Simulation summary

S substituting for Si at the coincidence interface of Si-terminated CoSi2(111) with Ta-terminated WC-type TaN(0001), one solute atom per 0.86 nm², matched at 7:12 surface cells, rotated by 10.9°, TaN strained by -2.2% and -2.2% by RPBE (remark: the same calculation in r2SCAN missed its lab check; an idealized interface, with no sites tried inside the TaN; the conductor would break within itself first) -> Rice-Wang ΔW_sep per solute, solute retained on the cleaved CoSi₂ surface (< 0 embrittling) -0.98 eV
gas-phase dissociation MgCl(NMe2)⁻ → Mg(NMe2)⁻ + Cl by ωB97M-V//ωB97X-D3(BJ) (remark: not checked against measurements) -> E_diss at 0 K 4.34 eV
gaseous CaO, name: calcium monoxide by ωB97X-D3(BJ) -> net atomic charge of calcium in the Hirshfeld scheme 0.78 e, net atomic charge of oxygen in the Hirshfeld scheme -0.78 e
NH₂N_ads on tungsten (110) by RPBE//rev-vdW-DF2 (remark: the same calculation in rev-vdW-DF2 missed its lab check) -> formation energy ΔEf with respect to gaseous NH₃ and H₂ 0.39 eV
single N atom on a pristine freestanding 1H-WS₂ monolayer by HSE06-D3(BJ) on r2SCAN+rVV10 geometries (remark: r2SCAN+rVV10 missed the one such barrier measured; bonds of the sheet break open; the atom probably desorbs more easily than it passes; a lower state that displaces an atom of the sheet isn't counted; partly strain, at r2SCAN+rVV10's lattice constant) -> barrier to pass through the sheet from its deepest site 1.41 eV
gaseous VO2(OH)⁻, doublet, anion of: hydroxodioxovanadium by ωB97X-D3(BJ) -> net atomic charge of vanadium in the Hirshfeld scheme 0.35 e, net Hirshfeld charge on each monatomic O ligand of the central V -0.53 e, Hirshfeld charge of the hydroxo ligand -0.30 e, Hirshfeld spin population on the V atom 1.03, Hirshfeld spin population on each terminal O atom bonded to the central V -0.02, Hirshfeld spin density on the hydroxide ligand 0.01
gas-phase ion-pair formation e⁻ + AlMe(SiMe3) → AlMe⁺ + SiMe3⁻ + e⁻ by PBE0-D3(BJ)//ωB97X-D3(BJ) (remark: not checked against measurements) -> 0 K thermochemical threshold energy 8.46 eV
loss of one O atom from adsorbed CO₂ to the N/Ti-terminated TiN(100) surface, leaving CO* and O* by rev-vdW-DF2 -> d(O–C) at the transition state for the bond being cleaved 1.69 angstrom, magnitude of the TS imaginary frequency with the slab atoms held fixed 274 cm⁻¹, net QTAIM charge on the adsorbate in the transition state -1.07 e, zero-point energy correction to the forward activation energy -0.10 eV
bare copper(111), reaction MoO2Cl2 → MoO2Cl* + Cl* at a full inhibitor layer of acetic acid (bound by AcOH → C2H3O2* + ½ H2; 6.7 per nm²), less one molecule per cell,, 10 Pa gas pressure, 1.48 nm² cell by transition-state theory on r2SCAN+rVV10 (remark: not checked against measurements; from a constrained structure, not a true saddle; the inhibitors move aside, over an unknown barrier; the product can fall back, so it assumes a further step that takes 1 s; the top may be a constrained point on the way into the layer; with estimated vibrations) -> lg(r_net / s⁻¹) per site, competing pathways excluded, T = 250 °C 2.9, lg(r_net / s⁻¹) per site, competing pathways excluded, T = 400 °C -0.6, lg(r_net / s⁻¹) per site, competing pathways excluded, T = 550 °C -2.8
α-quartz SiO2(0001) with 9.7 F per nm², band of the Si-F stretch of F bonded to Si (the higher in wavenumber of 2 such; one mode per cell), A_cell = 1.4 nm² by rev-vdW-DF2 (remark: not checked against measurements) -> infrared band strength per cell for out-of-plane polarisation 470 km/mol
the gas-phase dissociation SnMe3(CH2SiMe3) → SnMe3 + CH2SiMe3 by PBE0-D3(BJ)//ωB97X-D3(BJ) (remark: not checked against measurements) -> D_0 2.94 eV
β-N₄Si₃, Si-site Mn (Mn_Si), charge 0, spin 3/2, about Cs symmetry, nucleus: Si with 4 N at 1.72 to 1.73 Å, 3.03 Å from the atom with the most spin by PBEsol on HSE06 geometries (remark: the isotropic part lacks core polarization) -> isotropic part of the ²⁹Si hyperfine tensor -4.34 MHz, anisotropic part b of the silicon-29 hyperfine interaction (where A∥ = a + 2b) -0.68 MHz
alpha-Al₂O₃ [R-3c], pair made of O-site N and O-site F (N_O–F_O), charge 0, atom: F with 4 Al at 1.87 to 2.26 Å, part of the defect by HSE06 ΔSCF on r2SCAN geometries (remark: such values missed their lab check, which had only other elements) -> F 1s core-level shift with respect to F_O in the +1 charge state -0.66 eV
a regular Hf-O bond near the interface of amorphous HfO2 on amorphous InGa3Zn2O8, 1.7 Å into the amorphous HfO2 from interface 1, total charge 0, reaction: Hf-O + H2 → Hf-H + H-O by r2SCAN + transition-state theory with a kT/h prefactor (remark: one path at one site in one model; not checked against measurements) -> log10 of the ZPE-corrected forward rate constant in s⁻¹ at 125 °C -3.6, log10 of the ZPE-corrected forward rate constant in s⁻¹ at 400 °C 3.4, log10(k_rev/s⁻¹) with zero-point energy correction at 125 °C 6.4, log10(k_rev/s⁻¹) with zero-point energy correction at 400 °C 9.3
a free-standing (0001) film of 4 cation layers cut from wurtzite (P63mc) AlN, bare, faces named by its polarization as cut by r2SCAN+rVV10 (remark: not checked against measurements; the film left that phase as it relaxed, and what it became depends on the search; the k-mesh can miss a band edge) -> ionization energy at the positive polar face 5.77 eV, ionisation potential at the negatively polarised face 5.79 eV, χ (P⁺ surface) 1.25 eV, EA of the negatively polarized surface 1.26 eV, computed band gap (counting any surface states) 4.53 eV
amorphous indium-gallium oxide (1:1 In:Ga), Ga atom (neighbours O at 1.87, 1.88, 1.88, 1.93 and 2.11 Å; nearest metal Ga at 3.12 Å; 5.09 Å from the defect) at an O vacancy holding one H (charge 0; as H on metal; the missing O was bonded to 3 In and 1 Ga; nearest metals In at 1.6 Å, Ga at 2.2 Å, In at 2.3 Å, In at 3.3 Å and Ga at 3.6 Å) by HSE06 on r2SCAN geometries (remark: a learned potential made the glass; this form is never the stable one in HSE06) -> s-projected atomic spin population (PAW sphere) 0.001 electrons, p-electron spin moment of the atom within its PAW sphere 0.002 electrons, local d spin magnetization in the PAW sphere 0.001 electrons
H-terminated Ge(110) except at the reaction site, reaction Si2H5* → SiH* + SiH4(g) (elimination from an adsorbed fragment; the group's SiH3 leaves with one of its own H atoms) at two bonded surface atoms (Ge-Si2H5 and Ge-H), lateral cell area of 1.36 nm² by ωB97M-V//r2SCAN+rVV10 with a CCSD(T) cluster correction (remark: not checked against measurements) -> activation barrier 1.95 eV, Ea,rev (from adsorbed products) -0.02 eV, overall reaction barrier, maximum energy rise from any state to a subsequent state, including product desorption 2.23 eV
H-terminated Si(110) (one H per surface Si atom), etch step (*Si)(*SiH)2Si(OH) + H2O(g) + H2O(g) → (*Si)(*SiH)Si(OH)2 + *SiH2 + H2O(g) (H2O breaking the Si-Si chain bond, with a second H2O as the proton's relay), 1.25 nm² slab model by HSE06-D3(BJ)//r2SCAN+rVV10 with a CCSD(T) cluster correction (remark: not checked against measurements) -> E(slab with both reactants co-adsorbed) − E(slab) − ΣE(isolated molecules) -0.72 eV, ΔE_rxn with reactants and products at infinite separation 0.14 eV, energy of the adsorbed products relative to the separated reactants -0.03 eV, desorption energy of the gas-phase product 0.17 eV
AsSiTa [P4/nmm], r2SCAN-relaxed structure by r2SCAN+SOC -> vF (Fermi-surface average) 3.99 ×10⁵ m/s
the gas-phase dissociative electron attachment e⁻ + Hf(MeCp)(NMe2) → Hf(NMe2) + MeCp⁻ by B2GP-PLYP-D3(BJ)//ωB97X-D3(BJ) (remark: not checked against measurements; a ground state's spin is unsure) -> 0 K thermochemical threshold energy 2.56 eV
the gas-phase dissociative ionization e⁻ + InCl(OiPr) → In(OiPr) + Cl⁺ + 2 e⁻ by ωB97M-V//ωB97X-D3(BJ) (remark: not checked against measurements) -> 0 K thermochemical threshold energy 15.05 eV
clean Si-Co-Si trilayer-terminated CoSi₂(111), surface Si atom (bonded to 3 Co and 3 Si, and to C of the adsorbate; 0.6 Å above the adsorbate-free surface's top heavy atom) beside intact adsorbed acetone, θ = 0.91 nm⁻² by r2SCAN ΔSCF on r2SCAN+rVV10 geometries (remark: its lab check passed, but had no case like this; a bond of the surface opens) -> Si 2p3/2 BE (vs. EF, one-point calibration to experiment) 99.32 eV, ΔBE(Si 2p3/2) vs. the substrate peak -0.07 eV, Si 2p3/2 XPS shift due to initial-state effects, measured from the substrate's own peak -0.21 eV, final-state term of ΔEB(Si 2p3/2) relative to the substrate peak 0.14 eV
Cl loss from adsorbed MoO₂(NH)Cl to give MoO₂(NH)* and Cl* on β-Mo₂N(001) with Mo/N termination by RPBE//rev-vdW-DF2 (remark: the program warned about an electronic state) -> activation energy from the adsorbed reactant 0.19 eV
monoclinic HfO₂ [P2₁/c], Hf-site Cr (Cr_Hf), spin state with total moment 3 μB for defect charge -1 and 4 μB for defect charge -2 by r²SCAN -> mass-weighted structural difference ΔQ = (Σ mi ΔR_i²)^½ between charge states -1 and -2 6.14 amu^½ Å, largest single-atom relaxation between charge states -1 and -2 0.66 angstrom